First-principles data

1. orthorhombic Cu3InO6 (Cmmm): r²SCAN+rVV10 K0 196 GPa